First-principles data

[HSE06 on r²SCAN geometries] amorphous InGaZnO4 with a low mass density of 4.75 g cm⁻³, O atom (bonded to 1 In, 1 Ga and 1 Zn; 2.90 Å from the defect) at an O vacancy holding one H (charge +1; as H on metal; the missing O was bonded to 2 In and 1 Ga; nearest metals Ga at 1.7 Å, In at 2.1 Å, Zn at 3.3 Å, In at 3.4 Å and In at 3.6 Å) (remark: such values missed their lab check; a learned potential made the glass; includes a lasting rearrangement of the glass): ¹⁷O quadrupole coupling C_Q (eQV_zz/h) = 5.64 MHz